CaGaSi (space group P6_3/mmc) by DFT-r2SCAN → Ga 4s electron count per atom (filled states) 1.1, DOS-weighted average of E − E_F over occupied Ga 4s states -7.69 eV, Ga 4p electron count per atom (filled states) 2.6, DOS-weighted average of E − E_F over occupied Ga 4p states -3.60 eV, Si 3p electron count per atom (filled states) 3.3, DOS-weighted average of E − E_F over occupied Si 3p states -3.27 eV
RhPdPtCu (space group P4mm) by DFT-r2SCAN → Cu 3d electron count per atom (filled states) 9.7, DOS-weighted average of E − E_F over occupied Cu 3d states -2.36 eV
C10H16N4Se3 (space group P21) by r2SCAN+rVV10 → Se 4p electron count per atom (filled states) 4.1, DOS-weighted average of E − E_VBM over occupied Se 4p states -1.79 eV
Hf6CoSn2 (space group P-62m) by DFT-r2SCAN → Hf 5d electron count per atom (filled states) 3.1, DOS-weighted average of E − E_F over occupied Hf 5d states -1.78 eV, Co 3d electron count per atom (filled states) 7.9, DOS-weighted average of E − E_F over occupied Co 3d states -2.12 eV, Sn 5s electron count per atom (filled states) 1.3, DOS-weighted average of E − E_F over occupied Sn 5s states -8.13 eV